Calculated properties

[PBEsol] a (100) superlattice of rutile TiO2 and GeO2, 3 and 1 cation planes in turn, stress-free, space group P2/m, the ideal rutile cell's axes, single domain at 0 K and fixed strain (remark: the same calculation in r2SCAN+rVV10 missed its lab check; undoped rutile TiO2 comes out much too soft): mean static permittivity = 178, static permittivity normal to the layers = 56.3, static permittivity along a = 56.4, static permittivity along b = 71.9, static permittivity along c = 407
[PBEsol on rescaled r2SCAN geometries (VASP)] Ru [Fm-3m], Y on Ru's site at the intrinsic stacking fault on (111), relative to its site in the bulk (remark: not checked against measurements): site energy (1.1 Å from the fault's middle, in hexagonal stacking) = 0.800 eV, site energy (3.2 Å from the fault's middle, in cubic stacking) = 0.159 eV, site energy (5.4 Å from the fault's middle, in cubic stacking) = -0.119 eV
[HSE06 ΔSCF on r2SCAN+rVV10 geometries] α-cristobalite SiO₂(101) surface with 4.9 single silanol groups per nm², C atom (in C4H11O2Si; bonded to 2 H, C and Si) of the adsorbed product of the step O-Si(nPr)(OMe)2* + H2O → O-Si(nPr)(OH)(OMe)* + MeOH (earlier: Si(nPr)(OMe)3 binds at O-H and loses OMe as MeOH), surface concentration Γ = 0.61 nm⁻² (remark: its lab check passed, but had no case like this; the product may have lower forms): core-level C 1s binding energy (from the vacuum level of the adsorbate-free surface, calibrated to one measured line) = 290.06 eV
[LAK on r2SCAN geometries] amorphous InGaZnO₄ generated with a cooling rate of 3 K/ps, O atom (bonded to 3 In and 1 Ga; 3.37 Å from the defect) at interstitial H (charge -1; as H on metal; nearest metals In at 1.7 Å, Zn at 2.5 Å, Ga at 2.7 Å, Ga at 2.7 Å and Ga at 3.6 Å) (remark: such values missed their lab check; a learned potential made the glass; usually not the lowest form at this charge; includes a lasting rearrangement of the glass): quadrupole coupling C_Q of ¹⁷O = 2.79 MHz
[RPBE//rev-vdW-DF2] CH* on Co(0001) (remark: the same calculation in rev-vdW-DF2 missed its lab check): formation energy (against CH4(g) and H2(g)) = 1.51 eV
[r2SCAN on r2SCAN+rVV10 geometries] bare Ge(100), with buckled dimers (p(2×2)), surface Ge atom (bonded to 2 Ge, and to 2 O of the adsorbate; 0.7 Å below the adsorbate-free surface's top heavy atom; one of 2 alike) beside reacted O2 (split into 2 × O (on Ge)), coverage 0.78 per nm² (remark: other products may be lower): Bader charge of Ge (ground state) = 0.96 e, Bader charge of Ge (with the core hole, counting its charge) = 0.94 e, range of the initial-state Ge 3d5/2 shifts over the like atoms (highest less lowest) = 0.10 eV
[ωB97X-D3(BJ)] gaseous pyrimidine⁺, doublet, rearranged, cation of: pyrimidine: least positive Hirshfeld charge on one N atom = -0.09 e, most positive Hirshfeld charge on one N atom = 0.00 e, lowest Hirshfeld spin population on one N atom = 0.07, highest Hirshfeld spin population on one N atom = 0.17
[r2SCAN+rVV10//rev-vdW-DF2] reaction SiH₄* + I* → SiH₃* + HI* on Si-terminated NbSi₂(101̄2) (remark: the same calculation in rev-vdW-DF2 missed its lab check; a lower path, on which other bonds change too, may exist): activation barrier from the separately adsorbed reactants = 1.81 eV
[LAK on r2SCAN geometries] Ga-Zn-O in the amorphous phase (Ga:Zn at. ratio 1:1), O atom (neighbours Ga at 1.84 Å (which has 4 O), Ga at 1.87 Å (3 O), Zn at 2.03 Å (4 O); 3.14 Å from the defect) at an O vacancy holding one H (charge 0; as H on metal; the missing O was bonded to 2 Ga and 1 Zn; nearest metals Ga at 1.9 Å, Ga at 1.9 Å, Zn at 2.0 Å, Ga at 3.6 Å and Ga at 3.6 Å) (remark: not checked against measurements; a learned potential made the glass; it may ionize in a larger cell; this form is never the stable one in HSE06): isotropic ¹⁷O hyperfine coupling = -98.0 MHz, principal ¹⁷O hyperfine value (smallest in size) = -86.0 MHz, principal ¹⁷O hyperfine value (middle in size) = -86.0 MHz, principal ¹⁷O hyperfine value (largest in size) = -123 MHz
[ωB97M-V with measured sublimation enthalpies] reaction Mo(acac)3(g) + 9/2 O2(g) → Mo(s) + 15 CO(g) + 21/2 H2(g), acac: acetylacetonate (remark: this method missed its lab check): reaction enthalpy at 298 K = -3.88 eV
[harmonic transition-state theory on rev-vdW-DF2] dissociation of adsorbed CH₃CHCH₃ into adsorbed CH₃CCH₃ and H on Si/Ti-terminated C54 TiSi₂(131) (a < b < c setting) (remark: this method missed its lab check on barriers): log10 of the forward rate constant in s⁻¹ (200 °C) = 6.4, log10 of the forward rate constant in s⁻¹ (300 °C) = 7.5, log10 of the forward rate constant in s⁻¹ (400 °C) = 8.3, log10 of the backward rate constant in s⁻¹ (300 °C, per site at unit coverages) = 8.2
[rev-vdW-DF2//r2SCAN+rVV10] bare TiN(100), reaction MoF6 → MoF6* (between the inhibitors) at a full inhibitor layer of butanal (bound by butanal → C4H7O* + ½ H2; 5.6 per nm²), less one molecule per cell,, 1.78 nm² cell (remark: not checked against measurements; a lower path may exist; the top may be a constrained point on the way into the layer): transition-state energy (relative to the separated reactants) = -0.96 eV, activation barrier (from the adsorbed state) = 1.79 eV